Computed values

compound; symmetry; case; expt.; functional; result
hcp Al; P6_3/mmc; -; "Al (Fm-3m): shear modulus = 25.5 GPa (293 K, 99.99% purity); Al (fcc, Fm-3m): Young's modulus = 72 GPa (298 K); Al (phase not stated): Poisson's ratio = 0.338 (120 K)"; LDA; "density of states within about 0.2 eV of the Fermi level 0.398 states/eV per atom; mean Fermi velocity 15.30 10⁵ m/s; shear modulus (Hill average) 20.80 GPa; Young's modulus (Hill average) 57.39 GPa; energy relative to the Pm-3n structure -43.69 meV/atom; Poisson's ratio (Hill average) 0.380"
hexagonal La2O3; P-3m1; +1.5% shear strain between [1-100] and [0001]; -; HSE; "mean distance to the nearest neighbour 2.429 Å; shortest distance from O to its first shell of neighbours 2.358 Å; longest distance from O to its first shell of neighbours 2.755 Å"